Calculated properties

HSE06 run on stannite Cu2ZnSiTe4, substitutional In impurity at the Si site, 1/4 substitution finished: theoretical widest gap in the density of states around EF = 0.790 eV, theoretical gap between the highest occupied and lowest unoccupied levels = 0.000 eV [experimental value: undoped Cu2ZnSiTe4 (stannite, I-42m): band gap = 1.47 eV (300 K, direct)]
BEEF-vdW run on Zn6S5Te (No. 146) finished: theoretical widest gap in the density of states around EF = 1.825 eV, theoretical gap between the highest occupied and lowest unoccupied levels = 1.825 eV